DFT results

- clean (111) surface of iridium, surface Ir atom (bonded to 9 Ir, and to O of the adsorbate; level with the adsorbate-free surface's top heavy atom) beside intact adsorbed H2O2, surface coverage 0.98 nm⁻²: r2SCAN+rVV10 (remark: at best metastable, as a reacted form is lower) shortest bond length Ir-Ir 2.69 Å, longest bond length Ir-Ir 2.74 Å, bond length Ir-O (to the adsorbate) 2.22 Å